Calculated properties

monoclinic GeTeSe (space group C2/m, No. 12)
functional: r2SCAN+rVV10
Te 5p-band center vs. E_F (occupied states): -3.20 eV
4p orbital population per Se atom (occupied states): 4.4
Se 4p-band center vs. E_F (occupied states): -3.53 eV

orthorhombic copper tantalum vanadium sulfide (CuTaVS4) (space group Imma, No. 74)
functional: r²SCAN
S 3p-band center vs. E_F (occupied states): -4.15 eV

rhombohedral potassium uranium vanadium selenide (K3U3VSe8) (space group R-3m, No. 166)
functional: r2SCAN+rVV10
V 3d-band center vs. E_F (occupied states): -1.25 eV
4p orbital population per Se atom (occupied states): 4.6
Se 4p-band center vs. E_F (occupied states): -3.06 eV

monoclinic GaY6Se2S3 (space group C2/m, No. 12)
functional: r²SCAN
Se 4p-band center vs. E_F (occupied states): -4.84 eV
3p orbital population per S atom (occupied states): 4.7
S 3p-band center vs. E_F (occupied states): -5.35 eV

hexagonal indium molybdenum telluride (InMo3Te3) (space group P63/m, No. 176)
functional: r2SCAN+rVV10
Te 5s-band center vs. E_F (occupied states): -12.01 eV
5p orbital population per Te atom (occupied states): 4.3
Te 5p-band center vs. E_F (occupied states): -3.55 eV

monoclinic Mg3GaBi2 intermetallic (space group C2/m, No. 12)
functional: r2SCAN+rVV10
Bi 6p-band center vs. E_F (occupied states): -2.58 eV

tetragonal yttrium aluminum tin carbide (Y2AlSnC) (space group P4/mmm, No. 123)
functional: r²SCAN
Sn 5p-band center vs. E_F (occupied states): -2.54 eV
2p orbital population per C atom (occupied states): 3.5
C 2p-band center vs. E_F (occupied states): -3.48 eV

rhombohedral lanthanum bismuth antimonide (La5BiSb4) (space group R-3m, No. 166)
functional: r2SCAN+rVV10
Bi 6p-band center vs. E_F (occupied states): -1.51 eV
5s orbital population per Sb atom (occupied states): 1.5
Sb 5s-band center vs. E_F (occupied states): -8.48 eV
5p orbital population per Sb atom (occupied states): 3.8
Sb 5p-band center vs. E_F (occupied states): -1.67 eV

monoclinic La4GeBi2Se (space group P2/m, No. 10)
functional: r2SCAN+rVV10
Ge 4p-band center vs. E_F (occupied states): -1.01 eV
6s orbital population per Bi atom (occupied states): 1.6
Bi 6s-band center vs. E_F (occupied states): -10.23 eV
6p orbital population per Bi atom (occupied states): 3.7
Bi 6p-band center vs. E_F (occupied states): -1.70 eV
4p orbital population per Se atom (occupied states): 4.6

U2MnC3 (space group Immm)
functional: r²SCAN
C 2p-band center vs. E_F (occupied states): -2.75 eV

monoclinic sodium copper uranium telluride (Na2Cu2UTe4) (space group C2/m, No. 12)
functional: r2SCAN+rVV10
Te 5s-band center vs. E_F (occupied states): -11.52 eV
5p orbital population per Te atom (occupied states): 4.7
Te 5p-band center vs. E_F (occupied states): -3.11 eV

tetragonal Ti2Si2AsSe (space group P4mm, No. 99)
functional: r²SCAN
As 4p-band center vs. E_F (occupied states): -2.93 eV
4p orbital population per Se atom (occupied states): 4.4
Se 4p-band center vs. E_F (occupied states): -4.11 eV

tetragonal Sn4TeSe4 (space group I4/m, No. 87)
functional: r2SCAN+rVV10
Te 5p-band center vs. E_F (occupied states): -2.19 eV
4p orbital population per Se atom (occupied states): 4.4
Se 4p-band center vs. E_F (occupied states): -3.15 eV

monoclinic Y5SbS5 (space group C2/m, No. 12)
functional: r2SCAN+rVV10
S 3p-band center vs. E_F (occupied states): -4.54 eV

tetragonal Ba2GaBi4 intermetallic (space group I4/mmm, No. 139)
functional: r2SCAN+rVV10
Bi 6s-band center vs. E_F (occupied states): -10.51 eV
6p orbital population per Bi atom (occupied states): 3.6
Bi 6p-band center vs. E_F (occupied states): -2.04 eV

orthorhombic BiAgSbS4 (space group Imma, No. 74)
functional: r2SCAN+rVV10
Sb 5s-band center vs. E_F (occupied states): -9.18 eV
5p orbital population per Sb atom (occupied states): 2.3
3p orbital population per S atom (occupied states): 4.7
S 3p-band center vs. E_F (occupied states): -3.06 eV

trigonal ZrHf3As2P2 (space group P3m1, No. 156)
functional: r²SCAN
As 4p-band center vs. E_F (occupied states): -3.56 eV
3p orbital population per P atom (occupied states): 3.7
P 3p-band center vs. E_F (occupied states): -4.53 eV

monoclinic protactinium telluride (PaTe3) (space group P21/m, No. 11)
functional: r2SCAN+rVV10
Te 5p-band center vs. E_F (occupied states): -2.68 eV

rhombohedral Bi3La8Te4Se (space group R-3m, No. 166)
functional: r2SCAN+rVV10
Bi 6p-band center vs. E_F (occupied states): -2.40 eV
5s orbital population per Te atom (occupied states): 1.6
Te 5s-band center vs. E_F (occupied states): -12.16 eV
5p orbital population per Te atom (occupied states): 4.4
Te 5p-band center vs. E_F (occupied states): -3.93 eV
4p orbital population per Se atom (occupied states): 4.5

monoclinic GaY6P2Se3 (space group C2/m, No. 12)
functional: r²SCAN
P 3p-band center vs. E_F (occupied states): -3.23 eV
4p orbital population per Se atom (occupied states): 4.7
Se 4p-band center vs. E_F (occupied states): -4.56 eV

tetragonal copper tin arsenide (CuSnAs2) (space group I-42d, No. 122)
functional: r²SCAN
As 4s-band center vs. E_F (occupied states): -10.85 eV
4p orbital population per As atom (occupied states): 3.7
As 4p-band center vs. E_F (occupied states): -2.91 eV

trigonal ZrTeS (space group P3m1, No. 156)
functional: r2SCAN+rVV10
S 3p-band center vs. E_F (occupied states): -4.06 eV

Y4PTe3 (space group Cmmm)
functional: r2SCAN+rVV10
Te 5p-band center vs. E_F (occupied states): -4.27 eV

monoclinic lanthanum tin bismuth telluride (La6SnBi2Te3) (space group C2/m, No. 12)
functional: r2SCAN+rVV10
Sn 5p-band center vs. E_F (occupied states): -1.35 eV
6s orbital population per Bi atom (occupied states): 1.6
Bi 6s-band center vs. E_F (occupied states): -10.81 eV
6p orbital population per Bi atom (occupied states): 3.7
Bi 6p-band center vs. E_F (occupied states): -2.27 eV
5s orbital population per Te atom (occupied states): 1.6

tetragonal zinc indium antimonide (ZnInSb2) (space group I-42d, No. 122)
functional: r2SCAN+rVV10
Sb 5s-band center vs. E_F (occupied states): -8.84 eV
5p orbital population per Sb atom (occupied states): 3.8
Sb 5p-band center vs. E_F (occupied states): -2.01 eV

orthorhombic ytterbium silver antimonide (YbAgSb) (space group Pnma, No. 62)
functional: r²SCAN
Sb 5s-band center vs. E_F (occupied states): -10.27 eV
5p orbital population per Sb atom (occupied states): 3.9
Sb 5p-band center vs. E_F (occupied states): -3.29 eV

tetragonal SrLa2Bi9 intermetallic (space group P4/mmm, No. 123)
functional: r2SCAN+rVV10
Bi 6p-band center vs. E_F (occupied states): -2.67 eV

monoclinic Sc6C2SeS3 (space group C2/m, No. 12)
functional: r²SCAN
S 3p-band center vs. E_F (occupied states): -4.79 eV

Ba2TeSe3 (space group Immm)
functional: r2SCAN+rVV10
Se 4p-band center vs. E_F (occupied states): -2.56 eV

tetragonal yttrium scandium arsenide (YScAs2) (space group P4/mmm, No. 123)
functional: r²SCAN
As 4p-band center vs. E_F (occupied states): -2.42 eV

monoclinic La6P2Te3Se (space group C2/m, No. 12)
functional: r2SCAN+rVV10
Te 5s-band center vs. E_F (occupied states): -11.92 eV
5p orbital population per Te atom (occupied states): 4.4
Te 5p-band center vs. E_F (occupied states): -3.61 eV
4p orbital population per Se atom (occupied states): 4.5
Se 4p-band center vs. E_F (occupied states): -4.41 eV

monoclinic La4As2PSe (space group P2/m, No. 10)
functional: r2SCAN+rVV10
As 4p-band center vs. E_F (occupied states): -2.34 eV
3p orbital population per P atom (occupied states): 3.8
P 3p-band center vs. E_F (occupied states): -2.41 eV
4p orbital population per Se atom (occupied states): 4.5
Se 4p-band center vs. E_F (occupied states): -4.09 eV